Simulation summary

r2SCAN+rVV10 and r2SCAN predicts that As2 B1 Cs3 in No. 15 has a mean longitudinal polar phonon of 14 meV.

r2SCAN+rVV10 and r2SCAN predicts that Cl1 O3 Pb1 V1 in No. 62 has a mean longitudinal polar phonon of 39 meV.

r2SCAN+rVV10 and r2SCAN gives SeS (selenium monosulfide) in No. 1 a mean longitudinal polar phonon of 20 meV.

DFT (r2SCAN) gives B6 Br1 Cs3 H12 S4 in No. 186 a mean longitudinal polar phonon of 15 meV.

DFT (r2SCAN) predicts that BiZn2SbO6 in R3 has a mean longitudinal polar phonon of 48 meV.

r2SCAN+rVV10 and r2SCAN predicts that Be1 Cd1 Te2 in No. 8 has a mean longitudinal polar phonon of 26 meV.

DFT (r2SCAN) gives cubic boron monoarsenide a mean longitudinal polar phonon of 87 meV.

r2SCAN+rVV10 and r2SCAN gives Ag1 Ca1 Sb1 in No. 186 a mean longitudinal polar phonon of 21 meV.

r2SCAN+rVV10 and r2SCAN gives half-Heusler LiMgBi in No. 216 a mean longitudinal polar phonon of 32 meV.

r2SCAN+rVV10 and r2SCAN predicts that In1 S4 Sb1 in No. 10 has a mean longitudinal polar phonon of 35 meV.

r2SCAN+rVV10 and r2SCAN predicts that Na1 Se2 Tb1 in No. 166 has a mean longitudinal polar phonon of 27 meV.

DFT (r2SCAN) gives Er3 S6 Sm1 in No. 11 a mean longitudinal polar phonon of 37 meV.

DFT (r2SCAN) gives InTaO4 (indium orthotantalate) in No. 109 a mean longitudinal polar phonon of 73 meV.

r2SCAN+rVV10 and r2SCAN predicts that molybdite (molybdic anhydride) has a mean longitudinal polar phonon of 83 meV.

DFT (r2SCAN) gives jeppeite (K2Ti6O13) in C2/m a mean longitudinal polar phonon of 85 meV.

DFT (r2SCAN) gives Mg1 N2 Ti1 in No. 62 a mean longitudinal polar phonon of 69 meV.